First-principles data

| compound | space group | case | functional | remark | result |
|---|---|---|---|---|---|
| Si | Fd-3m, No. 227 | ISF lying in the (111) plane, ε$_{zz}$ = −3% (z ∥ plane normal), enthalpy at the corresponding fixed σ$_{zz}$ | LDA on r2SCAN geometries | not checked against measurements | planar fault energy 64.8 mJ/m² |
| ZnTe | F-43m | antiphase boundary on (110), after sliding sideways from the ideal structure, with 2×10²⁰ free holes per cm³ | PBEsol on r2SCAN geometries | not checked against measurements | planar fault energy 1039 mJ/m² |
| Al3Sc | Pm-3m | antiphase boundary on (111), with a shift of 1/2[1-10] | LDA on r2SCAN geometries | the same calculation in r2SCAN missed its lab check | planar fault energy 609 mJ/m² |
| Pt | Fm-3m, No. 225 | ISF lying in the (111) plane, ε$_{∥}$ = −2% (biaxial, in-plane, tension positive) | RPBE on r2SCAN geometries | not checked against measurements | planar fault energy 207 mJ/m² |
| InN | P6$_{3}$mc, No. 186 | I$_{1}$ stacking fault on (0001) | r2SCAN meta-GGA | not checked against measurements | planar fault energy 42.0 mJ/m²; unrelaxed fault energy 42.8 mJ/m² |
| (111) intrinsic stacking fault in a random fcc Cu$_{0.75}$Ag$_{0.25}$ alloy | - | segregation not included | PBEsol on r2SCAN geometries | the same calculation in r2SCAN missed its lab check | fault energy γ 36.4 mJ/m² |
| AlAs | F-43m, No. 216 | coherent twin interface on the (111) plane, rotational twin, 2% biaxial compressive strain in-plane | r2SCAN meta-GGA | not checked against measurements | planar fault energy 6.8 mJ/m² |
| ZnSe | F-43m, No. 216 | ISF lying in the (111) plane, normal strain of +3% across the plane (positive = tensile), σ$_{⊥}$ held at the resulting value and its work included | LDA on r2SCAN geometries | not checked against measurements | planar fault energy 16.2 mJ/m² |
| Zr | P63/mmc | I2 stacking fault on (0001), under 3% compressive strain along the plane's normal, counting the work against that constant stress | r2SCAN meta-GGA | not checked against measurements | planar fault energy 303 mJ/m² |
| BeO | P6$_{3}$mc, No. 186 | I$_{1}$ stacking fault on (0001), ε$_{zz}$ = −3% (z ∥ plane normal), enthalpy at the corresponding fixed σ$_{zz}$ | LDA on r2SCAN geometries | not checked against measurements | planar fault energy 41.3 mJ/m² |
| InP | P63mc | I3 (T2) stacking fault on (0001) | HSE06 on r2SCAN geometries | not checked against measurements | planar fault energy -19.6 mJ/m² |
| intrinsic stacking fault on (111) in a random diamond-cubic Si0.667Ge0.333 alloy | - | segregation not included | PBEsol on r2SCAN geometries | the same calculation in r2SCAN missed its lab check | fault energy γ 41.9 mJ/m² |
| AlN | F-43m, No. 216 | APB on (112), laterally translated relative to the ideal structure, mean value for the two inequivalent boundaries | PBEsol on r2SCAN geometries | not checked against measurements; the two boundaries charge each other, so it depends on their spacing | planar fault energy 5962 mJ/m² |
| GaP | F-43m, No. 216 | shifted (110) antiphase boundary, after a lateral shift from the ideal structure | r2SCAN meta-GGA | not checked against measurements | planar fault energy 820 mJ/m² |
| SiC | P63mc | stacking fault (4,2) on (0001), 4H polytype, Zhdanov numbers counted towards the Si face | HSE06 on r2SCAN geometries | not checked against measurements | planar fault energy 3.7 mJ/m² |
| GaAs | P6$_{3}$mc, No. 186 | IDB* inversion domain boundary on (11-20) | HSE06 on r2SCAN geometries | not checked against measurements | planar fault energy 245 mJ/m² |